Calculated properties

We ran r2SCAN+U on Sr4Mg4ZnCo3(PO4)8 in P1 (remark: the magnetic order is undecided) and found that its magnetic moment is 0.06 μB per atom.

When ZrTaTe4 in P-3m1 is calculated with r2SCAN+D4, the formation energy is -0.71 eV per atom.